Computed values

bare Si(001)-2×1, band of the rock of SiH3 bonded to Si (2 modes per cell) at the reacting site after the step SiH4(g) → SiH3* + H* (at the two atoms of one dimer (bare Si and bare Si)), lateral cell size 2.4 nm² | GGA-PBEsol (remark: not checked against measurements; the product may have lower forms; rough, from few k-points) | in-plane IR intensity per cell (x + y) 16 km/mol
pre-reactive complex in the gas-phase insertion reaction of SiH(CH3)3 with SiH2 to give CH3Si(CH3)2SiH3, singlet state | PW6B95-D3(BJ)//ωB97X-D3(BJ) (remark: not checked against measurements) | H − H(separated reactants) at 298 K -77.6 kJ mol⁻¹